Simulation summary

With HSE, we obtain for an As dangling bond (backed by one As, one Ga and one In) with added F near the interface of Al2O3 on As-terminated In0.5Ga0.5As(001) (0.9 Å into the In0.5Ga0.5As from interface 1, the upper As-terminated (001) face of In0.5Ga0.5As against Al2O3) (remark: one site in one model; the site was built around H, so may be tight; a lower structure may be missing; the passivant doesn't stay bonded at the defect; the defect moves or rebonds away from this site; not checked against measurements) a binding energy (positive if bound) relative to interstitial F 8.6 Å into the In0.5Ga0.5As (Fermi level at mid-gap of In0.5Ga0.5As) of 2.24 eV and a binding energy (positive if bound) relative to interstitial F 8.6 Å into the In0.5Ga0.5As (Fermi level at the CBM of In0.5Ga0.5As) of 2.15 eV.